{"formula": "ordered Hf0.5Zr0.5Ni2", "sg": "F-43m", "xc": "DFT (PBEsol)", "Poisson's ratio (Voigt–Reuss–Hill average)": 0.301, "aggregate compressional wave velocity V_P [km/s]": 5.445, "transverse elastic wave velocity in the polycrystal [km/s]": 2.905, "Θ_D (elastic) [K]": 406.6}
{"formula": "LiNi2", "sg": "Fd-3m", "xc": "DFT (PBEsol)", "Poisson's ratio (Voigt–Reuss–Hill average)": 0.257, "aggregate compressional wave velocity V_P [km/s]": 6.016, "transverse elastic wave velocity in the polycrystal [km/s]": 3.439, "Θ_D (elastic) [K]": 499.2}
{"formula": "Cu3IrAl8", "sg": "Pm-3m", "xc": "HSE06 hybrid DFT", "Poisson's ratio (Voigt–Reuss–Hill average)": 0.286, "aggregate compressional wave velocity V_P [km/s]": 5.853, "transverse elastic wave velocity in the polycrystal [km/s]": 3.202, "Θ_D (elastic) [K]": 419.5}
{"formula": "Ta3Os", "sg": "Pm-3n", "xc": "r2SCAN meta-GGA", "Poisson's ratio (Voigt–Reuss–Hill average)": 0.306, "aggregate compressional wave velocity V_P [km/s]": 4.846, "transverse elastic wave velocity in the polycrystal [km/s]": 2.560, "Θ_D (elastic) [K]": 331.3}
{"formula": "TiMnCoSn", "sg": "F-43m", "xc": "HSE06 hybrid DFT", "Poisson's ratio (Voigt–Reuss–Hill average)": 0.229, "aggregate compressional wave velocity V_P [km/s]": 6.626, "transverse elastic wave velocity in the polycrystal [km/s]": 3.930, "Θ_D (elastic) [K]": 544.2}
{"formula": "KHF2", "sg": "R-3m", "xc": "DFT (PBEsol)", "remark": "doubtful", "Poisson's ratio (Voigt–Reuss–Hill average)": 0.395, "transverse elastic wave velocity in the polycrystal [km/s]": 1.666, "Θ_D (elastic) [K]": 218.7}
{"formula": "Kr", "sg": "Fm-3m", "xc": "HSE06+D3", "Poisson's ratio (Voigt–Reuss–Hill average)": 0.271}
{"formula": "V5MoFe4", "sg": "P4/mmm", "xc": "DFT (PBEsol)", "Poisson's ratio (Voigt–Reuss–Hill average)": 0.350, "aggregate compressional wave velocity V_P [km/s]": 6.513, "transverse elastic wave velocity in the polycrystal [km/s]": 3.125, "Θ_D (elastic) [K]": 457.3}
{"formula": "MgCr2O4", "sg": "Fd-3m", "xc": "r2SCAN meta-GGA", "remark": "not the ground state", "Poisson's ratio (Voigt–Reuss–Hill average)": 0.314, "aggregate compressional wave velocity V_P [km/s]": 8.366, "transverse elastic wave velocity in the polycrystal [km/s]": 4.354, "Θ_D (elastic) [K]": 663.9}
{"formula": "TaRuCoNi", "sg": "Pmmm", "xc": "DFT (PBEsol)", "Poisson's ratio (Voigt–Reuss–Hill average)": 0.291, "aggregate compressional wave velocity V_P [km/s]": 5.784, "transverse elastic wave velocity in the polycrystal [km/s]": 3.142, "Θ_D (elastic) [K]": 447.9}
{"formula": "InSbS2", "sg": "P4/mmm", "xc": "r2SCAN meta-GGA", "remark": "doubtful", "Poisson's ratio (Voigt–Reuss–Hill average)": 0.366, "transverse elastic wave velocity in the polycrystal [km/s]": 1.863, "Θ_D (elastic) [K]": 218.9}
{"formula": "Cr3Sn", "sg": "Pm-3n", "xc": "r2SCAN meta-GGA", "Poisson's ratio (Voigt–Reuss–Hill average)": 0.300, "aggregate compressional wave velocity V_P [km/s]": 6.397, "transverse elastic wave velocity in the polycrystal [km/s]": 3.421, "Θ_D (elastic) [K]": 478.3}
{"formula": "TiMnFePt", "sg": "F-43m", "xc": "rVV10", "Poisson's ratio (Voigt–Reuss–Hill average)": 0.363, "aggregate compressional wave velocity V_P [km/s]": 4.850, "transverse elastic wave velocity in the polycrystal [km/s]": 2.248, "Θ_D (elastic) [K]": 311.3}
{"formula": "BeCu3S4", "sg": "P-43m", "xc": "HSE03+SOC", "Poisson's ratio (Voigt–Reuss–Hill average)": 0.332, "aggregate compressional wave velocity V_P [km/s]": 5.647, "transverse elastic wave velocity in the polycrystal [km/s]": 2.835, "Θ_D (elastic) [K]": 370.4}
{"formula": "CrMn2Co", "sg": "Fm-3m", "xc": "r2SCAN meta-GGA", "remark": "doubtful", "Poisson's ratio (Voigt–Reuss–Hill average)": 0.408}
{"formula": "WIrCu4", "sg": "F-43m", "xc": "r2SCAN meta-GGA", "Poisson's ratio (Voigt–Reuss–Hill average)": 0.315, "aggregate compressional wave velocity V_P [km/s]": 5.234, "transverse elastic wave velocity in the polycrystal [km/s]": 2.719, "Θ_D (elastic) [K]": 392.9}